ordered Ga0.75Al0.25P in P-43m, interstitial fluorine atom (F_{i}), alloy with an ordered atomic arrangement | hybrid DFT (HSE06) (remark: a lower state may be missing; this method missed its lab check) | (+/-) transition level above the valence band 0.50 eV | (+/-) transition level below the conduction band 1.79 eV
In-Ga-Zn oxide (amorphous, 5:1:6 metal atomic ratio), O atom (of those within 4 Å) whose 1s level changes most at an O vacancy (charge 0) | r²SCAN with half a core hole (remark: such values missed their lab check; a learned potential made the glass; some sites may ionize in a larger cell; some sites include a lasting rearrangement of the glass) | mean E_onset at the O K edge (5 sites bonded to 1 In + 3 Zn, threshold 0.25 Mb, broadening 1 eV, calibrated to expt. ZnO peak) 531.43 eV | O K-edge NEXAFS centroid position (528 to 548 eV, broadened by 1 eV, energy axis calibrated on the experimental ZnO peak, mean of 26 absorbing sites) 538.47 eV | normalized first moment of the O K-edge XAS over 528–548 eV (1 eV broadening, energy axis aligned to the experimental ZnO peak, lowest of 26 sites) 537.80 eV | max E_centroid across 26 sites for O K-edge XAS (528–548 eV, 1 eV broadening, calibrated on the measured ZnO peak) 538.96 eV | dispersion (1 s.d.) of oxygen K-edge X-ray absorption centroids across 26 sites 0.29 eV | site-averaged O K-edge NEXAFS centroid for the 3 atoms with a first coordination shell of 1 Ga and 3 Zn (528–548 eV window, 1 eV broadening, calibrated to the experimental peak position of ZnO) 538.79 eV
β-Si3N4(0001) functionalized with NH2 at 6.0/nm² and NH at 6.0/nm², band of the rock of SiH3 bonded to N (mixed with the bend of NH bonded to two Si; one mode per cell) at the reacting site after the step N-H* + SiH3(NiPr2) → N-SiH3* + HNiPr2, 1.5 nm² supercell | DFT-PBEsol (remark: not checked against measurements; the product may have lower forms) | infrared intensity per cell for polarization perpendicular to the surface 0.0 km/mol
monolayer of MoS2, then modified (S replaced by O: 2.9 per nm²), recoil ejection of MoO2 from the surface, kick along the outward normal to the group MoO2 as a whole with ligands that it shared with its neighbours, which has 4 Mo-S and 4 O-Mo bonds to the surface and whose Mo lies 1.66 Å below the highest atom, 1.40 nm² cell at 0 K, one trajectory after a recoil of 19.18 eV | r²SCAN molecular dynamics | kinetic energy of MoO2 along the surface normal at t = 122.3 fs 2.06 eV | kinetic energy of MoO2 along the surface normal at t = 154.09 fs 1.36 eV | kinetic energy of MoO2 along the surface normal at t = 190.76 fs 0.90 eV | kinetic energy of MoO2 along the surface normal at t = 241.93 fs 0.54 eV | kinetic energy of MoO2 along the surface normal at t = 298.08 fs 0.55 eV | kinetic energy of MoO2 along the surface normal at t = 354.88 fs 0.42 eV
amorphous-phase Ga2O3, one triplet O2 molecule, lowest-energy site in one cell, centered 0.79 Å from the nearest atom of the pristine glass, shortest O–O contact 2.45 Å | r²SCAN+rVV10 (remark: not checked against measurements; a learned potential made the glass; bonds of the glass change; the search can miss sites where the gas takes an electron or reacts) | ΔE_sol (free gas → dissolved state, negative if exothermic) 0.57 eV | zero-point energy (ZPE) contribution to the energy of solution 0.05 eV
gas-phase ligand exchange between Al(C2H5)2Cl and Zn(C2H5)2 to form Al(C2H5)3 and Zn(C2H5)Cl | ωB97X-D3(BJ) | activation entropy at 298 K and 1 bar relative to the separated reactants on the singlet surface -180.7 J/(mol K) | ZPE correction to the singlet barrier height measured from the isolated reactants 3.5 kJ/mol
a-Al2O3-coated a-SiO2, O atom (bonded to 3 Al at 1.81 to 1.88 Å; 1.8 Å from the defect's centre; 3.6 Å into the amorphous Al2O3 from the interface) at an O vacancy (charge +2; 5.2 Å into the amorphous Al2O3 from the interface) in a stack | PBEsol ΔSCF on HSE06 geometries (remark: atoms' shifts narrowly missed their lab check; one small model of the interface; includes a wider rearrangement of the stack) | O 1s BE shift vs. the same atom without the defect 0.88 eV | initial-state O 1s binding energy shift relative to the same atom in the defect-free structure 1.08 eV | core-hole screening contribution to the O 1s shift with respect to the same atom in the absence of the defect -0.20 eV
fluorine-passivated α-Al2O3(0001) with 15.3 fluorine atoms per nm², top Al atom (originally bonded to 3 O and 3 F) carrying 1 NH2 (the surface has 1 F fewer), surface unit cell of 1.37 nm² | r²SCAN+rVV10 | Bader net atomic charge (NAC) of Al 2.60 e | total ligand charge by Bader partitioning -0.79 e | displacement of the Al atom toward the vacuum 0.04 Å | shortest Al–surface bond length 1.77 Å | number of surface atoms still bonded to the Al atom 5